Simulation summary

1. orthorhombic WTi2Ta3 in Cmmm: DFT-PBEsol elastic Debye temperature 288.5 K
2. wurtzite AlP in P63mc: PET-OMAD-S (machine-learned potential) elastic Debye temperature 502.4 K; vs measured: AlP (F-43m): Debye temperature 687 K (300 K)
3. tetragonal AlCa2Sr in P4/mmm: DFT-HSE06 elastic Debye temperature 254.5 K
4. tetragonal SnGe9 in I-4m2: DFT-PBEsol elastic Debye temperature 317.9 K
5. cubic WHfK2O6 in Fm-3m: DFT-HSE06 elastic Debye temperature 590.2 K
6. trigonal AgYSe2 in P-3m1: DFT-PBEsol elastic Debye temperature 219.4 K
7. monoclinic Al2CuSe3Br in Cm: DFT-PBEsol elastic Debye temperature 245.0 K
8. Pd3PtAg2S6 in P-3m1: DFT-PBEsol elastic Debye temperature 221.5 K
9. rhombohedral Y3In2Sc2N7 in R3m: DFT-PBEsol elastic Debye temperature 580.8 K
10. tetragonal KCsSe in P4/nmm: DFT-PBEsol elastic Debye temperature 137.7 K
11. Be2HgZn3Te6 in P3m1: DFT-PBEsol elastic Debye temperature 221.5 K
12. rhombohedral Ga5PSb4 in R3m: DFT-PBEsol elastic Debye temperature 271.5 K
13. monoclinic Zr4CN2O in P2/m: DFT-PBEsol elastic Debye temperature 642.4 K
14. cubic Li3CsBr4 in Pm-3m: DFT-PBEsol elastic Debye temperature 177.7 K
15. tetragonal BeHgC4N4S4 in I-4: DFT-PBEsol elastic Debye temperature 153.0 K
16. rhombohedral TlLaNa2I6 in R3: DFT-PBEsol elastic Debye temperature 87.98 K
17. rhombohedral CdB2PbO6 in R-3: DFT-PBEsol elastic Debye temperature 412.8 K
18. CsMgAgS2 in Cmme: AM05 elastic Debye temperature 175.4 K
19. HfMgAl2 in P4/mmm: DFT-HSE06 elastic Debye temperature 440.9 K
20. Ga3Al3P4As2 in Pmm2: PET-MAD-S 1.6 (machine-learned potential) elastic Debye temperature 419.4 K
21. monoclinic Pb2SrBr5Cl in Cm: DFT-PBEsol elastic Debye temperature 105.2 K
22. ZnVO3 in Cmcm: DFT-HSE06 elastic Debye temperature 399.8 K
23. orthorhombic AlAg2Na2 in Immm: DFT-HSE06 elastic Debye temperature 190.9 K
24. CsRbGeCl4 in I4mm: DFT (LDA) elastic Debye temperature 191.4 K